Simulation summary

When Fe4Co2BP2 (space group Amm2) is calculated with DFT (r2SCAN), the site magnetic moment (max.) is 2.45 μ_B, the saturation magnetization is 1.24 T, the magnitude of the spin polarization at the Fermi level is 52 % and the ferromagnetic stabilization energy relative to the lowest competing magnetic order is 71 meV per magnetic atom.

When Y2ZnGe (space group Cmcm) is calculated with DFT (r2SCAN), the cell volume per atom is 22 Å^3/atom.

We ran DFT (r2SCAN) on LiLuSe2 (space group R-3m) and found that its magnetic moment per atom is 0.0 μB per atom.

We ran hybrid DFT (HSE06) on ZrSnCl6 (space group P31c) and found that its calculated band gap is 3.8 eV.

We ran DFT (r2SCAN) on CsNaRuO3 (space group Cmcm) and found that its magnetic moment per atom is 0.0 μB per atom.

When ordered RbW1.5Mo1.5Te3 (space group P-6) is calculated with DFT (r2SCAN), the cell volume per atom is 29 Å^3/atom.

We ran DFT (r2SCAN) on K4VBr6 (space group Im-3m) and found that its magnetisation μ_0M computed with the r²SCAN functional is 0.00 T.

When TlScS2 (space group P-3m1) is calculated with DFT (r2SCAN), the formation energy per atom is -1.6 eV atom⁻¹.

We ran r²SCAN+U on VMoF6 (space group R3) and found that its mass density is 4.12 g/cm³ and its signed distance to the hull of all other phases (positive above) is 62 meV/atom.

When MnP-type MoAs (space group Pnma) is calculated with r²SCAN+rVV10, the cell volume per atom is 16 Å^3/atom.

We ran r²SCAN+rVV10 on Zr2N2Te (space group P63/mmc) and found that its magnetic moment per atom is 0.0 μB per atom.

We ran DFT (r2SCAN) on LaRu2Si2 (space group I4/mmm) and found that its cell volume per atom is 18 Å^3/atom.

We ran DFT (r2SCAN) on Li4SrN2 (space group R-3m) and found that its cell volume per atom is 11 Å^3/atom.

We ran DFT (r2SCAN) on Li2ZrP2 (space group P-3m1) and found that its formation energy per atom is -1.1 eV atom⁻¹.

We ran DFT (r2SCAN) on ordered ZnGa0.5Al0.5Te2 (space group Ama2) and found that its cell volume per atom is 30 Å^3/atom.

We ran r²SCAN+U on Pt2CrO6 (space group C2/m) and found that its mass density is 9.17 g/cm³, its signed distance to the hull of all other phases (positive above) is 44 meV/atom and its density of states at the Fermi energy is 0.44 per eV per atom.